Compound	Space group	Case	Functional	Remark	Result
Bi2Te3-type In2Te3	R-3m	sheet, 1 layer	PBE+D3(BJ)	-	electronic density of states near the Fermi level (within about 0.2 eV) 0.397 states/eV per atom
BaNi₂P₂	I4/mmm	(100) face, 4.0 Å film	GGA-PBE	-	electronic density of states near the Fermi level (within about 0.2 eV) 0.458 states/eV per atom
HfRe₂	P6₃/mmc	(10-10) face, 9.0 Å film	r²SCAN	-	electronic density of states near the Fermi level (within about 0.2 eV) 0.851 states/eV per atom
copper	-	(110) face, 6.3 Å film	GGA-PBEsol	doubtful	electronic density of states near the Fermi level (within about 0.2 eV) 0.283 states/eV per atom
NbSiAs	P4/nmm	(100) face, 5.3 Å film	GGA-PBE	-	electronic density of states near the Fermi level (within about 0.2 eV) 0.869 states/eV per atom
MoCo₂B₄	Immm	(001) face, 12.4 Å film	GGA-PBEsol	-	electronic density of states near the Fermi level (within about 0.2 eV) 0.399 states/eV per atom
Janus PtSSe	P3m1	2D form, 3 layers	DFT-LDA	doubtful	electronic density of states near the Fermi level (within about 0.2 eV) 0.153 states/eV per atom
B19 TiPt	-	(001) face, 4.8 Å film	PW91	-	electronic density of states near the Fermi level (within about 0.2 eV) 0.854 states/eV per atom
L12 PdAu₃	-	(111) face, 7.1 Å film	GGA-PBE	doubtful	electronic density of states near the Fermi level (within about 0.2 eV) 0.267 states/eV per atom
W₂Re	Fmmm	-	GGA-PBEsol	-	electronic density of states near the Fermi level (within about 0.2 eV) 0.758 states/eV per atom; Fermi velocity averaged over the Fermi surface 6.738 10⁵ m/s
PdTaNbS₆	Cm	-	r²SCAN+D3(BJ)	-	electronic density of states near the Fermi level (within about 0.2 eV) 0.116 states/eV per atom
TiZn	-	(110) film, about 9 Å thick, with Al for the outermost Zn	GGA-PBEsol	-	electronic density of states near the Fermi level (within about 0.2 eV) 0.967 states/eV per atom; electron spin polarization in an energy window around EF -9.09 %; maximum local spin moment 0.240 μ_B
FeCoSi4	C2/m	(001) surface, 12.9 Å film	GGA-PBEsol	doubtful	electronic density of states near the Fermi level (within about 0.2 eV) 0.575 states/eV per atom
B2 CoTi	-	(110) face, 12.7 Å film	r²SCAN	doubtful	electronic density of states near the Fermi level (within about 0.2 eV) 0.573 states/eV per atom; electron spin polarization in an energy window around EF 31.07 %; maximum local spin moment 1.403 μ_B
rhombohedral trinickel disulphide	-	(10-11) face, 12.2 Å film	GGA-PBE	-	electronic density of states near the Fermi level (within about 0.2 eV) 0.540 states/eV per atom
ZrLi	P4/nmm	(100) face, 7.5 Å film	DFT-LDA	-	electronic density of states near the Fermi level (within about 0.2 eV) 0.969 states/eV per atom